Calculations on Sr2Pd3In (R-3m, no. 166) (in the unit cell of Ca2Pd3In) with DFT (PBEsol) yield a calculated band gap of 0.00 eV.